{"compound": "W", "space_group": "Im-3m", "system": "in shear on (001) along [100], other stresses relaxed", "method": "r²SCAN", "length of the most stretched W–W bond at 0% shear strain [angstrom]": 2.743, "length of the most stretched W–W bond at 1.4% shear strain [angstrom]": 2.756, "length of the most stretched W–W bond at 3.5% shear strain [angstrom]": 2.776, "length of the most stretched W–W bond at 7% shear strain [angstrom]": 2.810, "length of the most stretched W–W bond at 10.5% shear strain [angstrom]": 2.847, "length of the most stretched W–W bond at 14% shear strain [angstrom]": 2.885}